Simulation summary

Within r2SCAN, a Ga atom (bonded to 4 O; to 5 O without the defect; 2.30 Å from the defect) at an O vacancy (charge +2; the missing O was bonded to 1 In and 2 Ga; nearest metals Ga at 2.0 Å, In at 2.1 Å, Ga at 2.3 Å, Zn at 2.7 Å and In at 3.4 Å) in amorphous In-Ga-Zn oxide (In:Ga:Zn = 3:1:1) (remark: not checked against measurements; a learned potential made the glass; without the cell's charged background, about 0.2 eV higher per unit of positive charge; with the core hole its sign may differ) is found to have an initial-state contribution to the Ga 1s binding energy shift from the average over Ga atoms in the defect-free film of -0.01 eV and a change in the atom's initial-state Ga 1s binding energy on introducing the defect of 0.18 eV.
an unsupported 4-cation-layer slab model of the rutile (P42/mnm) GeO2 (110) surface (1 adsorbed NH3 per face in a 2×1 cell (36 Å²)) was studied in r2SCAN on r2SCAN+rVV10 geometries (remark: not checked against measurements; sensitive to the arrangement of H), where its absolute vacuum-level difference between the two surfaces equals 0.00 eV.
Within LDA, Ge-doped polar orthorhombic Hf0.5Zr0.5O2 (Pca2₁) with Ge on 6.25% of cation sites ((111) film, -2% biaxial strain, Hf15Zr15Ge2O64 SQS cell, homogeneous polarization switching via the tetragonal phase) (remark: not checked against measurements; the tetragonal structure is distorted) is found to have an energy barrier for polarization reversal of 22.1 meV per formula unit, a reaction energy of polarization switching, E_final − E_initial, without dopant rearrangement of -2.5 meV per formula unit and a ½ΔP on switching, c-axis component of 52.6 μC/cm2.
Within rev-vdW-DF2, the band of the O-H stretch of weakly hydrogen-bonded OH bonded to Hf and Si (one mode per cell) at the reacting site after the step Hf-O-H* + HfCl4 → Hf-O-HfCl3* + HCl (earlier: HfCl4 binds at O-H and loses Cl as HCl, then H2O replaces the grafted group's Cl with OH, releasing HCl (three times)) on alpha-cristobalite SiO2 (101) surface carrying 4.9 × 10¹⁴ single silanols/cm² (1.6 nm² per periodic cell) (remark: such values missed their lab check in r2SCAN+rVV10; the product may have lower forms) is found to have a wave number (harmonic) of 3408 cm^-1.